Crystal & Space group & Theory & Remark & Energy of formation [eV/atom] & lab value \\
\hline
Ca$_{2}$O$_{6}$PbZr & No. 123 & SevenNet-l3i5 (machine-learned potential) & - & -2.26 & - \\
CuGa$_{2}$Gd & No. 65 & PBE & - & -0.51 & - \\
germanium(II) selenide & No. 186 & revTPSS & doubtful: it includes the strain energy of another functional's geometry & -0.09 & GeSe (Pnma): formation enthalpy -50.3 kJ/mol, or -0.261 eV/atom (298.15 K, fluorine combustion calorimetry) \\
PdSeS & Pca21 & PBE & doubtful: it includes the strain energy of another functional's geometry & -0.24 & - \\
O$_{3}$Sn$_{2}$Zn & No. 71 & MACE-MPA-0 (machine-learned potential) & - & -1.24 & - \\
iron disilicide & No. 191 & PBE & doubtful & 0.35 & FeSi2 (Cmce): formation enthalpy -18.6 kcal/mol (298 K) \\
Nb4VN5 & P-6m2 & PBE & doubtful: it includes the strain energy of another functional's geometry & -1.32 & - \\
HfMoS4 & Cm & optB88-vdW & - & -1.26 & - \\